{"formula": "Ba3Bi2Sb4", "sg": "C2/c, no. 15", "xc": "DFT (PBEsol)", "density [g/cm³]": 6.526, "mean distance to the nearest neighbour [Å]": 3.128, "lattice constant a [Å]": 15.41, "lattice constant b [Å]": 12.88, "lattice constant c [Å]": 6.789, "β of the conventional cell [°]": 95.84}